We ran PBEsol on Cd2ZnTe3 (I-4m2) and found that its volume is 32.0 Å³ per atom.